Simulation summary

* PdTl2Br2Cl4 (space group I4/mmm), Zn substituting for Tl, 1 in 8: DFT-PBEsol calculated widest gap near the Fermi level 0.528 eV, calculated gap between filled and empty levels 0.000 eV
* Y2RhAl8 (space group P4/mmm), neutral Al vacancy (site 1 of 3), 33-atom cell, from the pure elements: DFT-PBEsol formation energy 1.54 eV
* tetragonal HfZr5Cu10 (space group I4/mmm): SOGGA density of states within about 0.4 eV of the Fermi level 0.636 states/eV per atom
* Ba2YS3, (10-10) film, about 14 Å thick (on the ordered crystal's own axes): DFT-PBEsol work function 2.45 eV